With optB88-vdW//rev-vdW-DF2, we obtain for the reaction TiCp(NH)* → TiCpN* + H* on N/Ti-terminated TiN(100) (remark: this method puts whole depositions too far uphill) a surface reaction energy ΔE, each adsorbate in its own cell of 0.93 eV.

With r2SCAN+rVV10//rev-vdW-DF2, we obtain for on Mo(321), the step SiH2OC(CH3)(CHC(CH3)(O))(a) → acac(a) + SiH2(a) (acac: acetylacetonate) (remark: not checked against measurements) a surface reaction energy ΔE, each adsorbate in its own cell of -0.56 eV.

With optB88-vdW//r2SCAN+rVV10, we obtain for the reaction Mo(CO)3(cht·H)* + H2 → Mo(CO)2(cht·H)(H2)* + CO on amorphous SiO2 with 4.1 OH per nm², carrying the product of O-H* + Mo(cht)(CO)3 → O-Mo(CO)3(cht·H)* (1.45 nm² periodic slab model) (remark: not checked against measurements; one patch of a glass that a learned potential made; the slab has a lower form) an overall energy change of reaction from isolated reactants to isolated products of 1.11 eV.

Calculations on the reaction Ru(dmbd)(CO)3 → Ru(dmbd)(CO)2* + CO (Ru(dmbd)(CO)3 = tricarbonyl(2,3-dimethylbutadiene)ruthenium) on OH-terminated amorphous Ta2O5 (4.7 OH nm⁻²) (1.27 nm² periodic slab model) with HSE06-D3(BJ)//r2SCAN+rVV10 (remark: not checked against measurements; one patch of a glass that a learned potential made; other bonds change too; the slab has a lower form) yield a reaction energy before product desorption, relative to the separated reactants of -0.06 eV, an overall energy change of reaction from isolated reactants to isolated products of 0.24 eV and a by-product desorption energy of 0.29 eV.

Calculations on the reaction RuCl2(CO)3* + Si* → RuCl(CO)3* + SiCl* on Ru/Si-terminated CsCl-type RuSi(110) with RPBE//rev-vdW-DF2 (remark: this method puts whole depositions too far uphill) yield a surface reaction energy ΔE, each adsorbate in its own cell of -1.24 eV.

Calculations on the reaction CoCp(CO)2 → Co(C5H5)(CO)* + CO* (CoCp(CO)2 = dicarbonyl(cyclopentadienyl)cobalt) at a full inhibitor layer of bis(dimethylamino)dimethylsilane (bound by SiMe2(NMe2)2 → SiC6H17N2* + ½ H2; 1.9 per nm²), less one molecule per cell, on Ru (0001), bare (1.57 nm² periodic slab model) with rev-vdW-DF2//r2SCAN+rVV10 (remark: not checked against measurements) yield a reaction energy before product desorption, relative to the separated reactants of -3.43 eV.

Calculations on the reaction CNH* → CN* + H* on Al/Ni-terminated NiAl(110) precovered with 6.4 CN per nm² (0.94 nm² cell) with r2SCAN+rVV10//rev-vdW-DF2 (remark: not checked against measurements; the layer rearranges into a higher form than its reference, and a lower one may exist) yield a surface reaction energy ΔE, each adsorbate in its own cell of 0.30 eV.

Calculations on dissociation of adsorbed CH3CCHCCH2 into CH2CCHCCH2* and H* on Al-terminated θ-CuAl2(001) with optB88-vdW//rev-vdW-DF2 (remark: not checked against measurements) yield a surface reaction energy ΔE, each adsorbate in its own cell of 0.55 eV.

Calculations on the reaction C5H5* → C5H4* + H* (ligand's decomposition on a metal; following CpH → C5H5* + H) on bare Ir(111) facet (1.02 nm² simulation cell) with RPBE//r2SCAN+rVV10 (remark: not checked against measurements) yield a reaction energy (negative = exothermic) of 0.86 eV and a ΔE_r (product at best site found) of 0.88 eV.

With optB88-vdW//rev-vdW-DF2, we obtain for the surface reaction cyclo[CH(SiI)CHCHCHCH]* → (C5H5)* + SiI* over the Ni/Si-terminated (111) plane of NiSi (remark: not checked against measurements) a surface reaction energy ΔE, each adsorbate in its own cell of -0.82 eV.

With ωB97M-V//r2SCAN+rVV10, we obtain for the reaction Br* + H* → HBr(g) (recombinative desorption) at the two atoms of one dimer (Ge-Br and Ge-H) on H-terminated Si(001)-(2×1) except at the reaction site (2.36 nm² simulation cell) (remark: not checked against measurements) a ΔE to the non-interacting products (reaction energy) of 2.48 eV, a ΔE_rxn (adsorbed products, before desorption) of 2.04 eV and a product desorption energy of 0.44 eV.

Calculations on the reaction Al(N(CH3)2)(Cp)* → Al(Cp)* + N(CH3)2* on Al-terminated γ-TiAl(110) with RPBE//rev-vdW-DF2 (remark: this method puts whole depositions too far uphill) yield a surface reaction energy ΔE, each adsorbate in its own cell of 0.09 eV.